Computed values

Crystal & Symmetry & Theory & Remark & ΔE_f [eV atom⁻¹] \\
\hline
RuPtO4 & #65 & DFT (r2SCAN) & - & -0.89 \\
Cs2KRbAu4Se4 & Imm2 & hybrid DFT (HSE06) & - & -0.83 \\
CaAgSb & #216 & DFT (PBEsol) & - & -0.67 \\
NbNiIrPt & #47 & r2SCAN+rVV10 & - & -0.52 \\
ordered Ag2Te0.75Se0.25 & #1 & DFT (r2SCAN) & - & -0.10 \\
Ag2CdSnSTe3 & #8 & DFT (r2SCAN) & - & -0.30 \\
RbSc2F7 & #65 & DFT (r2SCAN) & - & -4.07 \\
MgZr6Sn & P-6m2 & hybrid DFT (HSE06) & doubtful: it includes the strain energy of another functional's geometry & -0.19 \\
Au2Al2SeS3 & #5 & r2SCAN+D4 & doubtful: it includes the strain energy of another functional's geometry & -0.72 \\
La2AgCu & #38 & hybrid DFT (HSE06) & - & -0.20 \\
ordered Rb0.8K0.2H & #166 & DFT-LDA & doubtful: it includes the strain energy of another functional's geometry & -0.28 \\
AuInS2 & I-42d & TM & - & -0.22 \\
Ag5Al3 & #65 & hybrid DFT (HSE06) & doubtful: it includes the strain energy of another functional's geometry & -0.04 \\
Pt2Zn2Ge & #164 & MS1 & doubtful: the cell isn't fully relaxed & -0.43 \\
YCu3Sb2 & #164 & DFT (PBEsol) & - & -0.33 \\
Mg2InHf3Ir6 & #71 & DFT (PBEsol) & - & -0.71 \\
Zr2TaSiC4 & #156 & DFT (r2SCAN) & - & -0.19 \\
Sr4SiGeO8 & #22 & vdW-DF-cx & doubtful: it includes the strain energy of another functional's geometry & -2.91 \\
CuPt4Al5 & #83 & hybrid DFT (HSE06) & doubtful: it includes the strain energy of another functional's geometry & -0.96 \\
Hf3ZrSn2 & P-4m2 & DFT-LDA & doubtful: it includes the strain energy of another functional's geometry & -0.37 \\
B3AlP3As & #25 & PBEsol+D3 & doubtful: it includes the strain energy of another functional's geometry & -0.23 \\
Zr3SSe5 & #157 & MS1 & doubtful: it includes the strain energy of another functional's geometry & -1.45 \\
InSeO3F & #11 & DFT (PBEsol) & - & -1.44 \\
TlKHgTe & F-43m & PET-OMat-S (machine-learned potential) & - & -0.50 \\
Zr5ScC3 & Cm & r2SCAN+rVV10 & - & -0.75 \\
La2InGe & #38 & DFT (PBEsol) & - & -0.67 \\
Nb2Ru6B & #225 & DFT (PBEsol) & - & -0.29 \\
Zr2PdSb3 & P-4m2 & DFT (PBEsol) & - & -0.65 \\
ZrGe & #216 & MACE-MPA-0 (machine-learned potential) & - & 0.23 \\
Zr4AlSn & #97 & SCAN & doubtful: it includes the strain energy of another functional's geometry & -0.49 \\
Zr4N2AsSb & #187 & DFT (r2SCAN) & - & -1.39 \\
CaLa2VO6 & #148 & DFT (PBEsol) & - & -3.11 \\